DFT results

a Si dangling bond (backed by one Ge, one O and one Si) near the interface of HfO2/SiO2 on Si0.5Ge0.5(001) strained to Si, 0.4 Å into the Si0.5Ge0.5 from interface 4, the lower (001) face of Si0.5Ge0.5 against SiO2, total charge -1, reaction: Si-H + H in a bond of the channel → bare Si + H2 / HSE (remark: one path at one site in one model; the bonds that change differ from those named; this method missed its lab check) / energy of the initial state relative to the neutral dangling bond alone, H2 in the gas and an electron at the conduction edge of Si0.5Ge0.5: -0.98 eV / energy of the transition state relative to the neutral dangling bond alone, H2 in the gas and an electron at the conduction edge of Si0.5Ge0.5: 0.52 eV / energy of the final state relative to the neutral dangling bond alone, H2 in the gas and an electron at the conduction edge of Si0.5Ge0.5: -0.10 eV